{"compound": "Zr5Nb3Pd2", "space_group": "Amm2", "method": "WC", "remark": "doubtful: it includes the strain energy of another functional's geometry", "energy of mixing from Nb4Pd and Zr4Pd in the Fmmm structure [meV/atom]": 100.9}